First-principles data

With PBEsol+DMFT, we obtain for A15 Cr3Rh (Pm-3n) a long-time d-shell moment in the paramagnet (maximum over sites) of 0.511 μ_B and a largest instantaneous d-electron local moment of 2.094 μ_B.
Calculations on the (001) surface of NiVO4 (C2/m) (12.0 Å film) with PBEsol+DMFT yield a long-time d-shell moment in the paramagnet (maximum over sites) of 1.067 μ_B, a largest instantaneous d-electron local moment of 1.459 μ_B and a quasiparticle mass enhancement of 2.137.
Calculations on the point defect Li_Cu (site 5 of 6) in CoCu6Al3 (P3m1) (16.7% Li) with PBEsol+DMFT yield a long-time d-shell moment in the paramagnet (maximum over sites) of 0.500 μ_B and a largest instantaneous d-electron local moment of 1.470 μ_B.
Calculations on ZrRhAs (F-43m) with PBEsol+DMFT yield a long-time d-shell moment in the paramagnet (maximum over sites) of 0.009 μ_B and a largest instantaneous d-electron local moment of 1.192 μ_B.
With PBEsol+DMFT, we obtain for the (11-20) surface plane of CoPd (P-6m2) (4.0 Å film) a long-time d-shell moment in the paramagnet (maximum over sites) of 1.939 μ_B and a largest instantaneous d-electron local moment of 2.022 μ_B.
With PBEsol+DMFT, we obtain for a neutral Fe vacancy (site 3 of 4) in rhombohedral Y2Fe17N3 (R-3m) (44-atom cell) a long-time d-shell moment in the paramagnet (maximum over sites) of 2.246 μ_B and a largest instantaneous d-electron local moment of 2.605 μ_B.
Calculations on the point defect Al_B in manganese diboride (P6/mmm) (1 in 16) with PBEsol+DMFT yield a long-time d-shell moment in the paramagnet (maximum over sites) of 1.593 μ_B and a largest instantaneous d-electron local moment of 2.369 μ_B.
Calculations on hexagonal palladium monotelluride with PBEsol+DMFT yield a long-time d-shell moment in the paramagnet (maximum over sites) of 0.034 μ_B, a largest instantaneous d-electron local moment of 0.747 μ_B and a quasiparticle mass enhancement of 1.032.